Computed values

[PBEsol] Mn2SiTeO7 [Cm], (001) biaxial strain, ε = -2.4%: mean atomic volume = 11.4 Å3/atom
[PBE+SOC] GaS, freestanding sheet, uniaxially strained in-plane by +1.5%, normal to a shortest lattice vector, remaining dimensions unchanged: ionisation energy = 6.22 eV